When Ga at the Zr position neighboring Ta at the Zr position in m-ZrO$_2$ (charge +1, spin 1/2, about C1 symmetry, nucleus: Zr with 7 O at 2.04 to 2.30 Å, 2.3 Å from the atom with the most spin) is calculated with r2SCAN on HSE06 geometries (remark: a lower, rearranged state exists; the isotropic part is numerically unsure by about 3 MHz; the isotropic part lacks core polarization; in a test radical the isotropic part was over 25% off the all-electron value), the ⁹¹Zr isotropic hyperfine coupling constant is 8.84 MHz.